Calculated properties

When B on Si's site next to P on Si's site in β-Si3N4 (P63/m) (charge +1, C1 symmetry) is calculated with DFT (r2SCAN) (remark: the defect has a further local mode, which wasn't calculated), the average P–N bond length (4 bonds of the defect P, 84-site supercell, single k-point) is 1.664 angstrom, the average B–N bond length (2 bonds of the defect B, 84-site supercell, single k-point) is 1.565 angstrom and the total magnetic moment (spin contribution) is 1 μ_B.
When chlorine on a selenium site at an I2-type (0001) stacking fault in CdSe (cadmium selenide) (P63mc, hexagonal) (charge +1, relative to its site in the bulk on the polar fault's lower-energy side) is calculated with r2SCAN (VASP) (remark: not checked against measurements; uncertain by about 0.01 eV from the potential step across the fault), the site energy at 0.4 Å from the fault center toward the anion face (cubic stacking) is 0.031 eV, the segregation energy in a cubic-stacked layer 3.1 Å from the fault centre towards the cation face is 0.055 eV, the site energy at 4.0 Å from the fault center toward the anion face (hexagonal stacking) is 0.003 eV and the site energy at 11.1 Å from the fault center toward the anion face (hexagonal stacking) is 0.000 eV.
When the N_O–Y_Hf pair in ordered Hf0.5Zr0.5O2 (Pc, monoclinic) (an ordered alloy, in its lowest form at each charge) is calculated with hybrid DFT (HSE06) (remark: not checked against measurements), the algebraically smallest eigenvalue of Pij, the elastic dipole tensor, in the +2 charge state with EF at the valence-band edge (positive if the crystal expands) is 9.4 eV, the second-largest principal value of the elastic dipole tensor Pij at q = +2 with the Fermi level at the valence band edge (positive sign for expansion) is 19.6 eV and the maximum eigenvalue of the elastic dipole tensor Pij for q = +2 and EF = E_VBM (positive = expansive) is 20.6 eV.
When the [Pb(C2H3N3)2(H2O)3]²⁺ complex in water (roughly square pyramidal, singlet, ligand bound by 2 ring N, protonated at ring N ×2; ligand, in any protonation state: 1,2,4-triazole) is calculated with B3LYP-D4/C-PCM with no outer waters, the maximum harmonic vibrational wavenumber is 3838 1/cm.
We ran DFT (PBEsol) on polar orthorhombic (Pca21) Hf0.5Zr0.5O2 with Al on 6.25% of the cation sites and Ta on 6.25% of the cation sites (clamped to the polar phase's (001) plane at +2% biaxial strain, in its own lowest orientation, one quasi-random Hf14Zr14Al2Ta2O64 cell) (remark: not checked against measurements) and found that its energy relative to the monoclinic film is 69.6 meV per formula unit.
We ran rev-vdW-DF2 on SiH2Cl adsorbed on the silicon-terminated (112) face of tetragonal MoSi2 already covered with 5.6 iodine atoms per square nanometer (1.24 nm² cell) (remark: the surface itself rearranges; the layer rearranges into a higher form than its reference, and a lower one may exist; an adsorbed state may be short-lived; the search may have missed a lower arrangement of the layer) and found that its Bader charge on the adsorbate (net) is -0.03 e, its adsorption-induced work function shift Δφ is -0.13 eV and its upper end of the adsorbate's harmonic vibrational spectrum is 2176 1/cm.
We ran finite-field PBEsol on those unreacted C-H bonds that were held in place (36 per cell) around the step SiH2(g) + H* → SiH3* (at a surface Si atom at a step's edge; with very narrow terraces) on H-covered 4H-SiC(000-1) with bilayer steps (2.6 nm² cell) (remark: not checked against measurements; the product may have lower forms; each bond is taken as a local mode) and found that its total stretching-mode intensity IIR after the reaction step (surface-normal field) is 25 km/mol.
When the etch step *Ta + *OH + HF(g) + NH3(g) → *Ta-F + H2O(g) + NH3(g) (HF turning OH into H2O, with NH3 as the proton's relay) on amorphous Ta2O5 with 4.7 OH per nm² (at a site with one Ta that starts bonded to O at 1.88, O at 1.89, O at 1.90, O at 1.91 and O at 2.05 Å, 1.27 nm² cell) is calculated with r2SCAN+rVV10 (remark: one patch of a glass that a learned potential made; the surface is metastable, as it has a lower form), the position of the slab's highest filled level prior to reaction, with the vacuum level set to zero is -6.64 eV, the slab conduction band minimum (CBM) including surface states, relative to vacuum, before reaction is -2.91 eV, the vacuum-aligned highest occupied level of the product slab, free of gaseous products is -7.05 eV and the slab LUMO energy vs. vacuum after reaction, with any gas-phase product removed is -3.33 eV.
We ran DD-RSH-CAM on Pt_Nb in ζ-niobium pentoxide (remark: this charge state isn't settled) and found that its nearest-neighbour Pt–O distance, charge state +3 is 1.84 angstrom and its displacement of Pt from the lattice site in charge state +3 is 0.33 angstrom.
We ran r2SCAN ΔSCF on r2SCAN+rVV10 geometries on a C atom (in C5H16NSi, which has no bond to the surface; bonded to 3 H and Si; one of 3 alike) of reacted SiMe3(NMe2) (turned into C5H16NSi (with H from the slab, with no bond to the surface)) on zinc-blende ZnS(110) with a monolayer of H2S (one per top-layer Zn) that is one-third dissociated to SH and H (coverage 0.82 per nm²) (remark: its lab check passed, but had no case like this; the surface is metastable, as it has a lower form; other products may be lower) and found that its EB(C 1s) (adsorbate-free surface E_vac = 0, calibrated to one experimental line) is 290.48 eV.
When an O atom (neighbours Ga at 1.90 Å (which has 4 O), Zn at 1.93 Å (3 O), Zn at 2.14 Å (4 O), In at 2.19 Å (5 O)) in amorphous InGaZnO4 (a-InGaZnO4) (defect-free, quenched sample 1, 1 eV broadening, energy scale calibrated to ZnO's measured peak) is calculated with LAK with a full core hole on r2SCAN geometries (remark: not checked against measurements; a learned potential made the glass), the σ_peak (O K-edge absorption, 1st of 3 peaks) is 1.61 Mb, the cross section at the 2nd of 3 maxima in the O K-edge NEXAFS is 0.49 Mb and the σ_abs at the 3rd of 3 O K-edge peaks is 0.48 Mb.
We ran r2SCAN molecular dynamics on one impact of a neutral 50 eV Ar atom on pristine (100) facet of MgO (incident along the normal, on a line that passes 0.62 Å from O at the top and 1.48 Å from Mg at the top, slab at 0 K, at the moment of the greatest force on the projectile) (remark: one trajectory, not a mean) and found that its net force on the projectile is 31.2 eV/Å, its projectile–O nearest-neighbor distance is 1.45 angstrom, its projectile depth below the topmost host atom (negative if above) is -0.93 angstrom and its kinetic energy of the projectile is 26.71 eV.
We ran a mean-field microkinetic model on optB88-vdW//rev-vdW-DF2 (worse than guessing on published processes) on thermal Ru ALD (Ru(cymene)(CHD) + O2) on Ru(10-15) (doses: 10 Pa for 2 s then 100 Pa for 10 s, with 5 s purges, chd: 1,3-cyclohexadiene, cymene: p-cymene) (remark: this model missed its lab check; every site acts as a step edge in the model; the precursor already loosens a ligand as it lands; the model has no sink for the precursor's carbon, so any that stays limits growth; saturation is unsure, as dense layers rebuild the surface; near this end, growth that counts as self-limited may still rise with the dose) and found that its lower limit of the ALD temperature window (scanned from 50 to 400 °C) is 325 °C.
When the reaction Ge-H* + SiH3(NiPr2) → Ge-SiH3* + HNiPr2 (ligand exchange on a hydrogen-ended surface) on Ge(111), with one H on each top Ge atom (1.25 nm² cell) is calculated with r2SCAN+rVV10 (remark: not checked against measurements), the adsorption energy prior to reaction, negative for binding is -0.42 eV, the ΔE_rxn from the separated reactants to the separated products is -0.15 eV, the energy of the adsorbed products relative to the separated reactants, before desorption is -0.28 eV and the desorption energy of the gas-phase product is 0.13 eV.
We ran r2SCAN+rVV10 on WCl6 precursor or reactant on an unpassivated monoclinic HfO2(-111) surface (coverage 0.76 per nm², reacted: split into WCl5 (on Hf and O) and Cl (on Hf), 1 W-Cl bond opened) (remark: not checked against measurements; other products may be lower) and found that its E_ads for reactive adsorption from the gas phase (negative if exothermic) is -3.50 eV.
When Ca_Zr in zircon (ZrSiO4) is calculated with r2SCAN with HSE06 band edges + a polaron self-interaction correction (remark: a charge may not be stable; the host's gap may be too narrow; the carriers probably lie mostly on the host's atoms), the E(−/2−) - E_VBM is 1.34 eV and the E_CBM - E(−/2−) is 5.10 eV.
When the F_O–Hf_La pair in hexagonal lanthanum oxide (P-3m1, trigonal) (in its lowest form at each charge) is calculated with DFT (r2SCAN) (remark: the supercell may bias an open shell's anisotropy; not checked against measurements), the biaxial strain coefficient of the formation energy ((001) plane, tensile strain positive) in charge state -1, Fermi energy at the valence-band maximum is -96 meV/%, the dE_f/dε for uniaxial stress ∥ [100] (ε > 0 in tension, q = -1, EF = E_VBM, min. over orientations) is -80 meV/% and the strain coefficient of the formation energy (tension positive) for uniaxial loading along [100] with free lateral relaxation, most positive over orientations, charge -1, Fermi level at EV is 25 meV/%.
We ran r2SCAN on r2SCAN+rVV10 geometries on a surface Ge atom (bonded to H and 2 Ge, and to C of the adsorbate; 1.5 Å below the adsorbate-free surface's top heavy atom) beside reacted hexafluorobutadiene (inserted into a surface Ge-Si bond) on Si0.5Ge0.5(100), with OH on each dimer's Si and H on its Ge, on alternate sides of the row (coverage 0.82 per nm²) (remark: one random arrangement of the alloy; other products may be lower) and found that its atoms-in-molecules (AIM) charge on Ge in the ground state is 0.59 e and its Bader charge of Ge with the core hole (hole charge included) is 0.39 e.
When an In atom (bonded to 6 O at 2.07 to 2.27 Å) in amorphous InZnO_x (In/Zn = 2/1) (defect-free, quenched sample 5) is calculated with HSE06 on r2SCAN geometries (remark: such values missed their lab check, which had only other elements; a learned potential made the glass), the ¹¹⁵In quadrupolar coupling constant C_Q is -238 MHz.
When C at the Σ19 (331)[1-10] symmetric tilt grain boundary in fcc Cu (interstitial, 3.59 solute atoms per nm²) is calculated with PBEsol + Landauer transport (remark: the same calculation in r2SCAN missed its lab check on pure metals' clean boundaries; may not be converged), the ΔRA relative to the clean boundary is 0.135 fΩ m², the resistance-area product is 0.387 fΩ m², the 1 − T̄ (T̄ = mean electron transmission probability) is 30.9 % and the Landauer conductance per unit cross-sectional area is 0.7992 ×10¹⁵ S/m².
We ran RPBE//r2SCAN+rVV10 on the etch step *WOCl2 + *Cl → WOCl3(g) (the W is an adatom, and takes Cl from the terrace) on W(110) with 5.3×10¹⁴ Cl/cm² on its terrace (1.13 nm² cell) (remark: not checked against measurements; the open-shell product is less sure) and found that its desorption energy of the volatile product is 2.59 eV.
We ran RPBE on rescaled r2SCAN geometries on a freestanding 0.39 nm (111) film of HfN (hafnium nitride) (Fm-3m, cubic) (3 atomic layers, both faces Hf-terminated) (remark: this method missed its lab check on elements' work functions) and found that its electron work function is 4.48 eV.
We ran HSE06 on r2SCAN geometries on the recoil ejection of O from the surface of m-ZrO2(-111) fluorinated to 18.0 F atoms/nm² (kick 50° from the outward normal at a random open azimuth to the O atom, which has 3 O-Zr bonds to the surface and lies 1.89 Å below the highest atom, 1.33 nm² cell at 0 K) (remark: not checked against measurements) and found that its vertical dissociation energy for removing a neutral oxygen atom at fixed geometry is 9.22 eV.
We ran r2SCAN+rVV10//rev-vdW-DF2 on the reaction Mo((CH3)3CN)2Cl2* → Mo((CH3)3CN)2Cl* + Cl* on Mo(110) precovered with 14.3 Al per nm² (1.75 nm² cell) (remark: the same calculation in rev-vdW-DF2 missed its lab check on clean surfaces' barriers) and found that its ETS relative to the gas-phase reactant is -2.92 eV.